wurtzite AlP [P63mc] was studied in HSE06@PBE, where its theoretical E_g (direct) equals 3.286 eV. Experimentally, AlP (F-43m) has a smallest direct gap of 3.62 eV.